{"formula": "monoclinic NaO3Cl", "sg": "P2_1/m", "xc": "PBEsol+D3", "polycrystalline shear wave velocity [km s⁻¹]": 2.503, "Debye temperature ΘD from the average sound velocity [K]": 352.6, "experimental value": "NaO3Cl (P213): Debye temperature = 234 K; NaO3Cl (cubic, P213): transverse speed of sound = 2.337 km/s (298 K, Hill average of single-crystal constants, resonance)"}
{"formula": "hexagonal ScHO2", "sg": "P6_3/mmc", "xc": "r2SCAN+D3(BJ)", "density [g/cm3]": 3.238, "mean nearest-neighbor separation [Å]": 1.435, "lattice parameter a [Å]": 3.209, "cell parameter along the c axis [Å]": 8.969, "minimum nearest-neighbour distance for Sc [Å]": 2.123, "experimental value": "ScHO2 (orthorhombic, Cmcm): density = 3.02 g/cm³"}
{"formula": "D023-ZrGa3", "xc": "PBEsol", "density [g/cm3]": 7.461, "mean nearest-neighbor separation [Å]": 2.780, "lattice parameter a [Å]": 3.930, "cell parameter along the c axis [Å]": 17.32, "⟨d⟩ from the Ga site to its 12 NNs [Å]": 2.876, "experimental value": "a = 3.965, c = 17.461 Å (tetragonal)"}
{"formula": "carbon", "case": "isolated sheet, uniaxial strain of +4.8% in the sheet plane, transverse to the shortest primitive vector, no Poisson relaxation", "xc": "PET-OMAD-S (machine-learned potential)", "min. optical phonon freq. at Γ (imag. as negative) [1/cm]": 886.6}
{"formula": "tetragonal calcium copper oxychloride", "sg": "I4/mmm", "case": "(001) biaxial strain, ε = +1%", "xc": "PBEsol+D3", "electronic DOS in a window of about ±0.2 eV centered on the Fermi energy [states/eV per atom]": 0.127}
{"formula": "LaScCr2O6", "sg": "R3", "case": "at 5 GPa", "xc": "r2SCAN", "remark": "doubtful", "CBM effective mass [mₑ]": 1.17}
{"formula": "orthorhombic TiFeH2", "sg": "Pmma", "xc": "r2SCAN", "calculated E_gap [eV]": 0.00}
{"formula": "Sc2In2Al3N7", "sg": "R3m", "case": "-3% biaxial strain in the (0001) plane", "xc": "PBEsol", "cell volume per atom [Å³ per atom]": 9.9}